| Crystal | Space group | Method | Result |
|---|---|---|---|
| Nb₄Zn₃Ga₆Si₃ | No. 25 | PET-OMat-S (machine-learned potential) | shear modulus (Hill average) 71.98 GPa; Young's modulus (Hill average) 180.9 GPa |
| MgCdZnS₃ | No. 156 | PET-OMAD-S+D3(BJ) (machine-learned potential) | shear modulus (Hill average) 19.30 GPa; Young's modulus (Hill average) 52.83 GPa; elastic constant C11 97.35 GPa; elastic constant C12 51.84 GPa; elastic constant C13 47.97 GPa; elastic constant C33 113.3 GPa |
| GaAl₃S₆ | No. 146 | PET-OMat-S (machine-learned potential) | shear modulus (Hill average) 44.09 GPa; Young's modulus (Hill average) 114.1 GPa; elastic constant C11 162.9 GPa; elastic constant C12 66.07 GPa; elastic constant C13 52.48 GPa; elastic constant C33 162.5 GPa |
| CoHfO3 | R-3 | PET-OMat-S (machine-learned potential) | shear modulus (Hill average) 59.21 GPa; Young's modulus (Hill average) 157.1 GPa; elastic constant C11 274.2 GPa; elastic constant C12 152.0 GPa; elastic constant C13 88.74 GPa; elastic constant C33 196.9 GPa |
| Hf₂TiMoSi₄ | No. 6 | SevenNet-l3i5 (machine-learned potential) | shear modulus (Hill average) 73.21 GPa; Young's modulus (Hill average) 192.8 GPa; Poisson's ratio (Hill average) 0.317; longitudinal speed of sound in a polycrystal 5.828 km/s; transverse speed of sound in a polycrystal 3.016 km/s; elastic Debye temperature 400.5 K |
| Al₄P₂AsSb | No. 25 | SevenNet-l3i5 (machine-learned potential) | shear modulus (Hill average) 31.82 GPa; Young's modulus (Hill average) 81.94 GPa |
| Mg₃Hg | No. 221 | PET-OMAD-S (machine-learned potential) | shear modulus (Hill average) 15.35 GPa; Young's modulus (Hill average) 41.95 GPa; elastic constant C11 63.26 GPa; elastic constant C12 46.78 GPa; elastic constant C44 23.26 GPa; Poisson's ratio (Hill average) 0.366 |
| GeSSe | No. 156 | LDA | shear modulus (Hill average) 18.14 GPa; Young's modulus (Hill average) 47.74 GPa; elastic constant C11 113.6 GPa; elastic constant C12 64.76 GPa; elastic constant C13 22.23 GPa; elastic constant C33 34.87 GPa |
| CsCl-type ruthenium monosilicide | - | PBE | shear modulus (Hill average) 103.8 GPa; Young's modulus (Hill average) 274.1 GPa; elastic constant C11 496.9 GPa; elastic constant C12 132.8 GPa; elastic constant C44 69.99 GPa; Poisson's ratio (Hill average) 0.320 |
| Na4GeO3 | Cc | MACE-MPA-0 (machine-learned potential) | shear modulus (Hill average) 21.06 GPa; Young's modulus (Hill average) 53.66 GPa; Poisson's ratio (Hill average) 0.274; longitudinal speed of sound in a polycrystal 4.946 km/s; transverse speed of sound in a polycrystal 2.760 km/s; elastic Debye temperature 363.4 K |
| zinc-blende SnC | F-43m | PET-OMat-S (machine-learned potential) | shear modulus (Hill average) 87.62 GPa; Young's modulus (Hill average) 211.0 GPa; elastic constant C11 198.2 GPa; elastic constant C12 78.98 GPa; elastic constant C44 113.4 GPa; Poisson's ratio (Hill average) 0.204 |
| Cd₄AlVO₈ | No. 10 | SevenNet-l3i5 (machine-learned potential) | shear modulus (Hill average) 41.06 GPa; Young's modulus (Hill average) 111.6 GPa |